## GaSe(0001) (P63/mmc)/Al2O3(0001) (R-3c)
r2SCAN+rVV10 with HSE06 band edges results
valence band lineup (film measured from the substrate): 1.81 eV
conduction band lineup (film measured from the substrate): -4.60 eV

## InAs(100) (F-43m)/Cu2ZnSiTe4(001) (I-42m)
r2SCAN+rVV10 with HSE06 band edges results
valence band lineup (film measured from the substrate): 0.52 eV
conduction band lineup (film measured from the substrate): -0.07 eV

## I41/amd CaCrO4(100) on P21/m V2O5(001)
r2SCAN+rVV10 with HSE06 band edges results
valence band lineup (film measured from the substrate): 1.59 eV
conduction band lineup (film measured from the substrate): 2.32 eV

## Ia-3 Lu2O3(100) on I222 Ag2BaSnSe4(001)
r2SCAN+rVV10 with HSE06 band edges results
valence band lineup (film measured from the substrate): -3.00 eV
conduction band lineup (film measured from the substrate): 1.85 eV